DFT results

Formula  Case  Functional  Remark  C_Q(⁷¹Ga) [MHz]  Asymmetry parameter of the nuclear quadrupole interaction
amorphous InGaZnO_x (In/Ga/Zn molar ratio 1/3/2)  Ga atom (neighbours O at 1.81, 1.82 and 1.87 Å; H at 1.65 Å; nearest metal Ga at 2.81 Å; 1.65 Å from the defect) at an O vacancy holding one H (charge +1; as H on metal; the missing O was bonded to 3 Ga; nearest metals Ga at 1.7 Å, Ga at 2.0 Å, Ga at 2.2 Å, Ga at 3.5 Å and Ga at 3.5 Å)  HSE06 on r2SCAN geometries  such values missed their lab check; a learned potential made the glass  21.1  0.43